| compound | symmetry | system | theory | remark | result |
|---|---|---|---|---|---|
| intermediate in the aqueous cleavage of the Si-O bond of Si(OSiH3)(CH3)2-OSiH3 (a cluster model of a low-k organosilicate) by HF2⁻ | - | 3 further explicit waters, etchant at 1 mol/L, associative path; at this point: adduct | ωB97M-V/SMD//B3LYP-D4 | - | Wiberg bond index of the Si–O bond to the leaving group 0.41; IAO net charge q(Si) of the central atom 1.69 e; intrinsic atomic orbital (IAO) charge of the departing oxygen -0.94 e; Wiberg bond index (WBI) for the new Si-F bond 0.41 |
| t-phase ZrO$_2$ (P42/nmc) with 12.5% Cr (cation-site basis) and 3.12% compensating O vacancies (O-site basis) | - | fully relaxed Zr$_{28}$Cr$_4$O$_{62}$ supercell, one special quasi-random structure | LDA | not checked against measurements; the tetragonal cell is distorted, and is tetragonal only on average | shortest lattice parameter of the pseudocubic cell 4.999 Å; b$_{pc}$ (a$_{pc}$ ≤ b$_{pc}$ ≤ c$_{pc}$) 5.044 Å; length of the longest pseudocubic cell edge 5.073 Å |
| Au | Fm-3m | Pt migration by the vacancy mechanism, path: the lowest for long-range travel, on Au's site, paired with a vacancy of Au | PBEsol | a rival form or path lies close; this method missed its lab check | migration volume (positive if pressure raises the barrier) 2.9 Å3; lowest slope of migration energy vs. tensile biaxial strain in the (111) plane among hop orientations -29 meV/%; strain derivative of the migration barrier for biaxial strain in the (111) plane (tensile positive), maximum over orientations -11 meV/%; lower limit over orientations of the slope of hopping barrier versus tensile strain, uniaxial loading along [100] -66 meV/%; upper limit over orientations of the slope of hopping barrier versus tensile strain, uniaxial loading along [100] 30 meV/% |
| amorphous oxide with a metal composition of In:Ga:Zn = 1:3:2 | - | O atom (bonded to 1 In, 1 Ga and 1 Zn; 3.00 Å from the defect) at an O vacancy holding one H (charge +1; as H on metal; the missing O was bonded to 2 Ga and 1 Zn; nearest metals Ga at 2.0 Å, Ga at 2.0 Å, Zn at 2.9 Å, Ga at 3.2 Å and Ga at 3.3 Å) | HSE06 on r²SCAN geometries | such values missed their lab check; a learned potential made the glass | ¹⁷O quadrupole coupling C_Q (eQV_zz/h) 5.22 MHz |
| isolated Fe⁰–Rb⁰ atom pair | - | lowest state found, referenced to the free atoms | scalar-relativistic PBE0 | not checked against measurements | interatomic potential energy U(r) at r = 0.6 Å 883.4 eV; interatomic potential energy U(r) at r = 0.7 Å 519.5 eV; interatomic potential energy U(r) at r = 0.8 Å 303.3 eV; interatomic potential energy U(r) at r = 0.9 Å 179.6 eV; interatomic potential energy U(r) at r = 1 Å 111.4 eV; interatomic potential energy U(r) at r = 1.1 Å 70.36 eV |
| Si vacancy with added 2 H near the interface of SiO2 on the polar faces of 4H-SiC | - | depth 3.2 Å in the 4H-SiC, SiO$_2$ on Si-face (0001), interface 1 | HSE06 | one site in one model; the defect moves or rebonds away from this site; a broken-symmetry spin state; not checked against measurements | binding energy of 2 H relative to free atoms (positive = bound), in charge state 0 before and after 8.34 eV; binding energy (positive if bound) relative to 2 free H atoms (Fermi level at the VBM of 4H-SiC) 4.89 eV |
| Pca21-phase ZrO$_2$ with germanium on 3.12% of its cation sites and charge-uncompensated vacancies on 3.12% of its O sites | - | fully relaxed Zr$_{31}$GeO$_{62}$ supercell, one special quasi-random structure | LDA | not checked against measurements | mean static dielectric constant at fixed strain 25.2; direction-averaged optical permittivity 5.81; clamped static relative permittivity along a (long axis) 21.2; ε$_{22}$^S (static) 27.4; polar-axis (c) static dielectric constant, strain-clamped 26.9 |
| gaseous W(OH)Cl4 | - | - | ωB97M-V//ωB97X-D3(BJ) | - | multiplicity of the most stable spin state 2 |